Calculated properties

gaseous TiH(iPr)3⁻, doublet, anion of: hydridotriisopropyltitanium | ωB97X-D3(BJ) | Hirshfeld charge on the Ti atom 0.30 e | Hirshfeld charge on the lone H on the central Ti -0.26 e | least positive Hirshfeld charge on one isopropyl ligand -0.36 e | most positive Hirshfeld charge on one isopropyl ligand -0.34 e | Hirshfeld spin population on the Ti atom 0.92 | Hirshfeld spin population on the lone H on the central Ti 0.01